First-principles data

r2SCAN meta-GGA predicts that the (100) surface plane of ZnTe (space group F-43m) (asymmetric Zn/Te-terminated (1×1) slab, 18.3 Å thick, cut across a 1.53 Å interlayer gap and relaxed) (remark: the clean faces are a reconstruction, which may need heat to form; may depend on the slab's thickness) has an electron work function (on the side cut with Zn outermost) of 4.02 eV and an electron work function (on the side cut with Te outermost) of 6.26 eV.
HISS predicts that an N vacancy with added F near the interface of Si3N4 on the polar faces of GaN (6.0 Å into the GaN from interface 2, the N face, (000-1), of GaN against Si3N4) (remark: one site in one model; not checked against measurements) has a passivation reaction energy relative to F2 molecules, with the Fermi level at GaN midgap (negative if exothermic) of -4.51 eV and a passivation ΔE (exothermic negative) for reaction with HF giving off 1/2 H2, Fermi level at gap center of GaN of -1.47 eV.
r2SCAN meta-GGA gives P_Co substitutional defect at the Σ9 (221)/[1-10] symmetric tilt GB in fluorite CoSi2 (number of solute atoms per unit GB area = 0.79 nm⁻²) (remark: the solute's site lies off the boundary plane) a shortest phosphorus-silicon distance of 2.23 angstrom, a shortest phosphorus-cobalt distance of 2.46 angstrom, a Q_Bader of solute P of -1.62 e and a grain boundary expansion relative to the clean boundary, measured along the boundary normal of 0.02 angstrom.
rev-vdW-DF2//r2SCAN+rVV10 predicts that NF3 on unpassivated GaN(10-10) (coverage 1.01 per nm², reacted: split into N2 (with N from the surface, on Ga) and 3 × F (on Ga), 3 F-N bonds opened) (remark: not checked against measurements; other products may be lower) has an energy of reactive adsorption from the gas phase, negative for exothermic adsorption of -9.17 eV.
r2SCAN ΔSCF on r2SCAN+rVV10 geometries predicts that an N atom (in C9H17N2Zr; bonded to 2 C and Zr; accepting an H bond from O; one of 2 alike) of the adsorbed product of the step O-H* + ZrCp(NMe2)3 → O-Zr(C5H5)(NMe2)2* + HNMe2 on α-cristobalite SiO2 (101) with silanol number α_OH = 4.9 nm⁻² (single silanols) (θ = 0.61 nm⁻²) (remark: not checked against measurements; the product may have lower forms) has a N 1s BE shift relative to the average over 3 N atoms with 2 C and one Zr neighbor in free ZrCp(NMe2)3 molecules of 0.68 eV, an initial-state part of the N 1s shift (relative to N bonded to 2 C and Zr in gaseous ZrCp(NMe2)3, a mean over 3 such atoms) of 1.13 eV and a final-state (screening) part of the N 1s shift (relative to N bonded to 2 C and Zr in gaseous ZrCp(NMe2)3, a mean over 3 such atoms) of -0.45 eV.
r2SCAN meta-GGA predicts that an In atom (bonded to 5 O; to 6 O without the defect; 3.83 Å from the defect) at an O vacancy holding one H (charge -1; as H on metal; the missing O was bonded to 1 In and 2 Ga; nearest metals Ga at 1.7 Å, In at 2.0 Å, Ga at 3.0 Å, Ga at 3.5 Å and Ga at 3.5 Å) in amorphous oxide of In and Ga in the atomic ratio 1:1 (remark: not checked against measurements; a learned potential made the glass; it may ionize in a larger cell; metals trap two of the electrons, and in HSE06 such forms are almost never as stable as charge +1; includes a lasting rearrangement of the glass; without the cell's charged background, about 0.2 eV higher per unit of positive charge; with the core hole its sign may differ) has an initial-state In 1s binding energy relative to the average for indium in the defect-free film of -0.22 eV and a ΔE_B(In 1s, initial state) with respect to the same site in the defect-free cell of -0.57 eV.
r2SCAN+rVV10 predicts that the etch step *RuF4 + *F → RuF5(g) (the Ru is an adatom, and takes F from the terrace) on RuAl(110) with 1.0 fluorine atoms per square nanometre on the terrace (1.00 nm² supercell) (remark: not checked against measurements; its electronic state is in doubt; r2SCAN+rVV10's magnetism here may be an artefact; the open-shell product is less sure) has a reaction energy including product desorption of 6.61 eV and a desorption energy of the gas-phase product from its most stable adsorbed configuration found of 5.48 eV.
HSE06 hybrid DFT predicts that Hf_Al-Hf_Al in 2H-AlN (charge +1, spin 1/2, about Cs symmetry, nucleus: N with 3 Al at 1.88 to 1.89 Å and 1 Hf at 2.08 Å, 2.08 Å from the atom with the most spin, mean of 2 alike) has a ¹⁴N Fermi contact hyperfine constant of 7.68 MHz, a nitrogen-14 anisotropic hyperfine parameter (A∥ − a)/2 of 1.46 MHz, a quadrupolar coupling constant C_Q for nitrogen-14 of -0.94 MHz, a nuclear quadrupole coupling asymmetry η of 0.04, a Voronoi atomic spin population ρ of 0.030 electrons and a local s-channel spin population (PAW-sphere projection) of 0.003 electrons.
ωB97M-V/C-PCM//B3LYP-D4 with no outer waters predicts that the reaction [TiO(C2H3O2)(OH)3(H2O)]²⁻ + C2H4O2 ⇌ [TiO(C2H3O2)2(OH)2]²⁻ + 2 H2O in aqueous solution (ligand, in any protonation state: acetate) (remark: not checked against measurements, and ωB97M-V/SMD's mean absolute error on binding constants is 9.3 log units) has a log_10 K (25 °C) of 9.2.
r2SCAN meta-GGA predicts that a Ga atom (bonded to 4 O; 2.66 Å from the defect) at an O vacancy holding one H (charge +1; as H on metal; the missing O was bonded to 3 Ga; nearest metals Ga at 1.9 Å, Ga at 2.2 Å, Ga at 2.6 Å, Ga at 2.7 Å and Ga at 2.9 Å) in amorphous form of Ga2O3 (remark: not checked against measurements; a learned potential made the glass; without the cell's charged background, about 0.2 eV higher per unit of positive charge; with the core hole its sign may differ) has an initial-state Ga 1s binding energy relative to the average for gallium in the defect-free film of 0.42 eV and a ΔE_B(Ga 1s, initial state) with respect to the same site in the defect-free cell of 0.20 eV.
r2SCAN+rVV10 predicts that the reaction Si-N + CH3OH → Si-OCH3 + H-N of one molecule with one Si-N bond in amorphous Si2N2O (at one 1.74 Å bond picked for a low product, with the attacked Si bonded to 1 O and 3 N, and the leaving N to 3 Si at angles of 115° and 121° to the bond, with the molecule beside it, before it reacts) (remark: a learned potential made the glass; other bonds change too) has a net charge on the attacked Si by Bader partitioning of 3.09 e, a Bader charge on the leaving N atom of -2.28 e, an atoms-in-molecules (AIM) net charge of the molecule's oxygen of -1.33 e and a Bader charge of the transferred hydrogen of 0.66 e.
r2SCAN+rVV10 gives rock-salt-structured MgO with 4 Ga-for-Mg substitutions and 2 Mg vacancies among 16 formula units (lowest-energy config. found, stress = 0, SG C2/m, pseudocubic a ≤ b ≤ c) (remark: this method missed its lab check) a frequency of the soft mode polarized along a of 337 cm⁻¹, an ω_soft (E ∥ b) of 366 cm⁻¹, a soft phonon frequency for polarization along c of 151 cm⁻¹, a ratio of the soft-mode dielectric strength to the ionic permittivity along a of 0.21, a ratio of the soft-mode dielectric strength to the ionic permittivity along b of 0.15 and a c-axis soft-mode contribution normalized to the c-axis ionic dielectric constant of 0.48.
RPBE//rev-vdW-DF2 predicts that H2 adsorbed at 13.9 N nm⁻² precoverage on the Al-terminated γ-TiAl(110) surface (supercell area of 1.37 nm²) (remark: the same calculation in rev-vdW-DF2 missed its lab check on clean surfaces; the surface itself rearranges; the layer rearranges into a lower form than its reference; an adsorbed state may be short-lived; the layer has a lower arrangement that the search missed; may include a further rebuilding of the surface) has an adsorption energy ΔE_ads (exothermic negative) of -0.04 eV and a ΔΔE_ads vs. clean surface (positive = weaker binding) of -0.04 eV.
HSE06 hybrid DFT predicts that As on Ge's site in Ge4SeS3 (space group P-1) (an ordered alloy, on the 2i site with 2 S + 1 Se neighbours at a mean 2.47 Å) (remark: this method missed its lab check) has a charge-state transition level (+/−) referenced to the VBM of 1.05 eV and a charge-state transition level (+/−) under the CBM of 0.58 eV.
PBEsol on r2SCAN geometries predicts that N on O's site (1.5 Å outside the electrode's outer plane; nearest its centre are N at 0.0 Å, W at 2.1 Å and Hf at 2.1 Å) in a stack of m-HfO2(010) clad between W(110) electrode layers (remark: atoms' shifts narrowly missed their lab check; one small model of the interface; atoms move off their sites) has a defect-induced initial-state ΔE_B(O 1s) for one atom at a distance of 3.9 Å from the defect center of 0.00 eV, an initial-state O 1s BE shift due to the defect for the atom with the lower of 2 distinct values 4.0 Å from its center of -0.14 eV and a defect-induced chemical shift of the oxygen 1s binding energy (initial state, one atom, higher-valued of 2 environments at 4.0 Å from the defect centre) of -0.08 eV.
r2SCAN ΔSCF gives an In atom (with a share of the trapped electrons; neighbours O at 2.11, 2.14, 2.16 and 2.24 Å; nearest metal In at 2.75 Å; 4.32 Å from the defect) at interstitial H (charge -1; as a hydroxyl; nearest metals Ga at 2.5 Å, In at 2.7 Å, Ga at 2.9 Å, In at 2.9 Å and Ga at 3.1 Å) in amorphous In-Ga-Zn oxide (In:Ga:Zn = 2:3:1) (remark: not checked against measurements; a learned potential made the glass; metals trap two of the electrons, and in HSE06 such forms are almost never as stable as charge +1; without the cell's charged background, about 0.2 eV higher per unit of positive charge) a ΔE_B(In 3d) with respect to the pristine-film In average of -0.32 eV.